Calculated properties

O on Ru(0001) exposed to 10 L O$_{2}$ at 300 K was studied in PET-MAD (a learned potential), where its adsorption energy of the last O atoms equals -2.48 eV and its mean O adsorption energy equals -3.19 eV.
Within PET-MAD (a learned potential), O adsorbed on monolayer Pt on Ir(111) after exposure to 1 L of O$_{2}$ at 400 K is found to have an adsorption energy of the last O atoms of -1.02 eV and a mean O adsorption energy of -1.67 eV.